Computed values

| Crystal | Method | Result |
|---|---|---|
| O–Si(IV)–O pathway for silicon migration at the interface of SiO2 with (110)-oriented silicon (model B, around site 28, 152° and 157° Si–O–Si angles) | r2SCAN (CP2K, on a learned potential's structure) | diffusion barrier 0.74 eV |
| chemisorbed O on 1 ML Ni/Co(0001) strained by +1.5% | BEEF-vdW (VASP, free layers: 2, k points: 12, layers: 4) | ΔE_ads(O, θ = 1/4 ML) -2.04 eV; Δφ(θ = 1/4 ML) 0.95 eV |
| O2 on Pt(111), bare | the mean of r2SCAN and BEEF-vdW | ΔE‡(O2 dissociation) 0.00 eV; O2 adsorption energy (dissociative) -1.98 eV; work function of the surface without the incoming O2 5.77 eV |
| oxygen adsorbed on Ir(111) after dosing 30 L O2 at 200 K | kinetic Monte Carlo on the mean of r2SCAN and BEEF-vdW | oxygen coverage θ_O 0.52 ML |
| P for Si in plane 1 (site 1, with 2 Pt and 2 Si as neighbours) at a contact of amorphous Pt0.50Si0.50 on Si, sample 2 | r2SCAN (VASP, relaxed, k points: 4, spin orbit: False) | energy of segregation from the bulk -0.78 eV; ΔSBH for electrons -0.093 eV; ΔV on dopant incorporation 3.34 Å^3 |
| O hopping along Si⁰-Si³⁺-O at a Si(111)/SiO2 interface, model E (entry 15: Si-Si 2.37 Å, Si-O-Si 124°) at -1.5% strain with charge +1 | hybrid DFT (HSE06) | net energy change on hopping 5.93 eV |
| P for Si in the film (site 19, with 7 Ti and 2 Si as neighbours) at a contact of amorphous Ti0.50Si0.50 on Si, wide sample 5 | r2SCAN (our DFT code, unrelaxed) | energy of segregation from the bulk -0.76 eV; ΔSBH for electrons -0.005 eV |
| oxygen on a monolayer of Ni on Cu(111) | r2SCAN (VASP, free layers: 2, k points: 16, layers: 4) | ΔE_ads(O, θ = 1/4 ML) -2.87 eV |
| Al impurity with 2 titanium and 6 silicon neighbours in a cavity of the amorphous Ti0.50Si0.50 overlayer contacting the Si substrate (site 1 of wide sample 3) | HSE06 + spin-orbit coupling | energy of segregation from the bulk -0.67 eV; ΔSBH for electrons 0.002 eV |
| interfacial O-Si⁴⁺-O hop of Ge in Si(110)/SiO2 (model D, site 28, θ(Si-O-Si) = 158°, 135°) | HSE06 (VASP, on a learned potential's structure, mesh: 2, spin orbit: False) | diffusion barrier 0.17 eV |
| a Σ19(116) grain boundary in W with B in hole 2 | r2SCAN (VASP, on a learned potential's structure, cutoff ev: 450, mesh ang: 32, semicore: True) | mean segregation energy ΔE_seg per point defect -3.91 eV; boundary energy γ 0.74 J/m² |
| O-covered Co(0001) under a strain of -4.5% | RPA (GPAW, k points: 12) | ΔE_ads(O, θ = 1/4 ML) -2.53 eV; adsorption energy of oxygen on increasing the coverage from 1/4 to 1/2 ML -0.82 eV |
| a (11-23) grain boundary in Ru with its roomy atom taken out and its tight atom taken out | DFT (r2SCAN) | excess volume per unit area 0.754 angstrom; GB resistance-area product (RA) 0.783 fΩ m² |
| O/Rh/Tc/Rh(111) | r2SCAN (our DFT code, free layers: 2, k points: 12, layers: 4) | ΔE_ads(O, θ = 1/4 ML) -1.90 eV; adsorption energy of oxygen on increasing the coverage from 1/4 to 1/2 ML -1.19 eV |
| oxygen adsorbed on a single atomic layer of platinum over iridium on ruthenium (0001) subjected to +3.5% strain | the mean of r2SCAN and BEEF-vdW | ΔE_ads(O, θ = 1/4 ML) -0.76 eV; adsorption energy of oxygen on increasing the coverage from 1/4 to 1/2 ML -0.4 eV; ΔE_ads(O, 1/2 → 1 ML) 0.65 eV; wavenumber of the perpendicular mode of adsorbed O at 1/4 ML 435 1/cm; ΔE for exchanging the top two layers in the presence of oxygen 0.013 eV/atom |
| SiCl(SiH3) + H3Si–NH2 insertion reaction | CCSD(T) (PySCF, basis: cc-pV(T+d)Z) | prereactive complex binding energy 89.61 kJ mol⁻¹ |
| Σ9(221) GB in Mo (model 2) | DFT (r2SCAN) | boundary energy γ 2.32 J/m²; excess volume per unit area 0.255 angstrom; GB resistance-area product (RA) 0.935 fΩ m² |
| O/Re/Tc/Re(0001) at +1.5% strain | the mean of r2SCAN and BEEF-vdW | ΔE_ads(O, θ = 1/4 ML) -3.67 eV; wavenumber of the perpendicular mode of adsorbed O at 1/4 ML 527 1/cm; ΔE for exchanging the top two layers in the presence of oxygen -0.21 eV/atom |
| HF + (HO)3Si-OSi(OH)3 reaction | CCSD(T) (Psi4, jul-cc-pV(D+d)Z) | reaction energy -0.043 eV |
| O-covered Re(0001) under a strain of +0.5% | HSE06 (VASP) | ΔE_ads(O, θ = 1/4 ML) -3.74 eV; Δφ(θ = 1/4 ML) 0.14 eV |
| B for Si in plane 3 (site 2, with 4 Si as neighbours) at a contact of amorphous Ti0.50Si0.50 on Si, sample 22 | a tunnelling model on HSE06 + spin-orbit coupling | log10 of the specific contact resistivity in Ω·cm² -9.31 |
| oxygen on Hf(0001) at +2% strain | r2SCAN (VASP, free layers: 2, k points: 12, layers: 4) | ΔE_ads(O, θ = 1/4 ML) -6.58 eV; Δφ(θ = 1/4 ML) -0.34 eV |
| Ga-doped a-Ti0.33(Si,Ge)0.67/Si0.5Ge0.5 contact sample 4 (dopant on Si site 1, plane 2, coordination: 1 Ge + 3 Si) | DFT (r2SCAN) | ΔV on dopant incorporation 1.94 Å^3; residual energy after dopant removal 0.0013 eV; size of the volume change retained after the dopant is taken out 0.052 Å^3 |
| AlF + H3Si–PH2 insertion reaction | CCSD(T) (PySCF, basis: cc-pV(T+d)Z) | product energy relative to separated reactants -78.99 kJ mol⁻¹ |
| O-covered Cu(111) under a strain of +5% | RPA (VASP, free layers: 2, k points: 12, layers: 6) | ΔE_ads(O, θ = 1/4 ML) -1.90 eV |
| Al(OH) + H3Si–SiH2Cl insertion reaction | CCSD(T) at the basis limit | insertion activation energy ΔE‡ 98.55 kJ mol⁻¹; product energy relative to separated reactants -65.67 kJ mol⁻¹; singlet–triplet gap of the inserting species 295.92 kJ mol⁻¹ |
| As for Ge in the film (site 1, with 1 Ti and 4 Ge as neighbours) at a contact of amorphous Ti0.33(Si,Ge)0.67 on Si0.5Ge0.5, sample 2 | a tunnelling model on HSE06 + spin-orbit coupling | log10 of the specific contact resistivity in Ω·cm² -8.66 |
| a (21-30) grain boundary in Ru with C for its roomy atom | DFT (r2SCAN) | mean segregation energy ΔE_seg per point defect 1.15 eV; boundary energy γ 2.47 J/m²; excess volume per unit area 0.763 angstrom; GB resistance-area product (RA) 1.000 fΩ m² |
| oxygen adsorbed on a single atomic layer of scandium on hafnium (0001) | the mean of r2SCAN and BEEF-vdW | ΔE_ads(O, θ = 1/4 ML) -6.09 eV; adsorption energy of oxygen on increasing the coverage from 1/4 to 1/2 ML -6.07 eV; ΔE_ads(O, 1/2 → 1 ML) -6.27 eV; wavenumber of the perpendicular mode of adsorbed O at 1/4 ML 318 1/cm; ΔE for exchanging the top two layers in the presence of oxygen 0.43 eV/atom |
| As-doped a-Ti0.50Si0.50/Si contact (wide sample 5, dopant on Si site 7 in plane 1, coordination: 1 Ti + 3 Si) | HSE06 + spin-orbit coupling | energy of segregation from the bulk -0.7 eV; ΔSBH for electrons -0.085 eV |
| P for Si in plane 1 (site 1, with 2 Ti, 1 Ge and 3 Si as neighbours) at a contact of amorphous Ti0.50(Si,Ge)0.50 on Si0.5Ge0.5, sample 4 | r2SCAN (our DFT code, unrelaxed, k points: 2) | energy of segregation from the bulk -0.64 eV; ΔSBH for electrons -0.092 eV |
| O/Nb/Ir/Nb(110) at -2% strain | r2SCAN (our DFT code, free layers: 2, k points: 12, layers: 4) | ΔE_ads(O, 1/2 → 1 ML) -4.07 eV |